DFT results

With LAK ΔSCF on r²SCAN geometries, we obtain for an O atom (neighbours Ga at 1.83 Å (which has 4 O), Zn at 1.89 Å (3 O), In at 2.11 Å (5 O); 3.67 Å from the defect) at an O vacancy (charge +2; the missing O was bonded to 1 In and 2 Zn; nearest metals Zn at 2.0 Å, Zn at 2.4 Å, In at 2.7 Å, Ga at 3.1 Å and Ga at 3.5 Å) in amorphous In-Ga-Zn oxide (In:Ga:Zn = 1:1:2) (remark: not checked against measurements; a learned potential made the glass; without the cell's charged background, about 0.2 eV higher per unit of positive charge) a XPS chemical shift ΔEb of the O 1s level relative to its mean in the defect-free film of 0.41 eV.
With PBEsol on HSE06 geometries, we obtain for the Bi_Si–Si_i pair in Si (charge 0, spin 1/2, about Cs symmetry, nucleus: Si with 4 Si at 2.29 to 2.36 Å, 3.69 Å from the atom with the most spin, mean of 2 alike) a ∫(ρ↑ − ρ↓) dV over the atom's Voronoi cell of 0.018 electrons.
Calculations on H2PO4⁻-induced splitting of Al(OH)2(H2O)-OAl(OH)2(H2O) (Al2O3 model cluster) at its Al–O bond under aqueous conditions (3 additional explicit water molecules, 1 M etchant, pathway in which the metal first binds the incoming group) with r²SCAN-D4/SMD//B3LYP-D4 (remark: this method missed its lab check; the change with temperature is unreliable; the metal has fewer neighbors than in many solids, so may react far more easily than its film; the metal may hold too few waters; ωB97M-V's barriers on metals are below measured ones; forms with a further bridge, which can be much lower, were left out) yield a log10 of the pseudo-first-order Eyring rate constant per bond in s⁻¹ at 80 °C and 1 mol/L etchant of 8.5 and a log10 of the pseudo-first-order Eyring rate constant per bond in s⁻¹ at 160 °C and 1 mol/L etchant of 9.3.
Calculations on an O atom (in OH; bonded to H, and to C of the surface; donating an H bond to O) of reacted atomic O (turned into OH (with H from the slab, on C)) on α-cristobalite SiO2(101) with 4.9 OCH3 per nm² (coverage 0.61 per nm²) with HSE06 ΔSCF on r²SCAN+rVV10 geometries (remark: not checked against measurements; other products may be lower) yield an O 1s XPS peak shift in binding energy, referenced to O with 2 bonded H neighbours in H2O vapour of -2.67 eV.
With HSE06 hybrid DFT, we obtain for Al- and H-doped o-HfO2 (Pca2₁), Al on 6.25% of cation sites and H on 3.12% of anion sites (fully relaxed, single Hf30Al2O62H2 SQS) a one third of the trace of the static dielectric tensor at fixed strain of 21.0, a κ along the long axis a (static, fixed strain) of 18.1, an ε22(0), electronic plus ionic, at fixed strain of 22.7 and a static relative permittivity εr along the polar c-axis at constant strain of 22.2.
Calculations on SiH3SiHSiH3 adsorbed on the PF3-precovered Si-terminated NiSi2(111) surface (1.7 PF3/nm²) (in-plane cell area 1.15 nm²) with rev-vdW-DF2 (remark: an adsorbed state may be short-lived) yield a Bader net charge Q_ads of 0.01 e, a change in work function due to adsorption of 0.09 eV and a highest harmonic vibrational frequency of the adsorbate of 2141 1/cm.
With r2SCAN meta-GGA, we obtain for the Si_Hf–Ti_Hf pair in monoclinic HfO2 (space group P2_1/c, no. 14) (charge -1, C1 symmetry, local vibrational mode: the 3rd highest of 3, mainly a stretch of O-Si) (remark: its lab check passed, but had no case like this; may lie within the host's longitudinal optical band) an ω_harm of 858 1/cm, a harmonic frequency with the defect's ²⁸Si replaced by ³⁰Si of 850 1/cm and a harmonic LVM frequency with one ¹⁶O located 1.66 Å from the defect Si replaced by ¹⁸O of 832 1/cm.
Calculations on an As atom (bonded to 2 Ga at 2.39 to 2.48 Å and 1 Al at 2.56 Å; 4.8 Å from the defect's centre; 0.7 Å into the GaAs from the interface) at an As dangling bond (backed by two Ga and one Al) (charge -1; 0.7 Å into the GaAs from the interface) in a stack of Al2O3 on the As-terminated GaAs(001) surface with HSE06 ΔSCF (remark: atoms' shifts narrowly missed their lab check; one small model of the interface) yield an As 3d core-level shift relative to the mean binding energy inside defect-free GaAs of -0.93 eV.
With harmonic transition-state theory on r²SCAN+rVV10//rev-vdW-DF2, we obtain for scission of a ring bond in cyclo[C(CH2CH3)(O)CHCCCH]*, yielding CH3CH2C(O)CHCCCH*, on Ir(100) (remark: the same calculation in rev-vdW-DF2 missed its lab check on barriers) a lg(k_fwd/s⁻¹) at 200 °C of 2.9, a lg(k_fwd/s⁻¹) at 300 °C of 4.8, a lg(k_fwd/s⁻¹) at 400 °C of 6.1 and a log10 of the reverse rate constant in s⁻¹ at 300 °C of -1.2.
With PBEsol ΔSCF on r²SCAN+rVV10 geometries, we obtain for a C atom (in C4H8O; bonded to 2 H and 2 C; one of 2 alike) of reacted butanal (turned into C4H9O2 (with OH from the slab, on Ti)) on hydroxylated anatase TiO2(001), with 4.7 terminal OH per nm² (coverage 0.78 per nm²) (remark: the real surface's full reconstruction is left out; other products may be lower) a C 1s core-level binding energy (CLBE, from the surface's pre-adsorption vacuum level, aligned to one measured peak) of 290.04 eV.
With DD-PBE0 on HSE06 geometries, we obtain for the Si_B–Si_B pair in c-BN (charge +1, spin 1/2, about C2v symmetry, nucleus: Si with 4 N at 1.70 to 1.73 Å, part of the defect and with the most spin, mean of 2 alike) (remark: the isotropic part lacks core polarization) an isotropic hyperfine constant a(²⁹Si) of -61.1 MHz and a ²⁹Si anisotropic hyperfine parameter b (with A∥ = a + 2b) of -23.5 MHz.
Calculations on fluorine substituting for oxygen in amorphous gallium zinc oxide with Ga:Zn = 1:1 (site mean, EF set to the CBM, μ values = ½E(F2) and ½E(O2)) with DD-PBE0 (remark: a learned potential made the glass; not checked against measurements) yield a defect formation energy, q = +1 of 0.47 eV.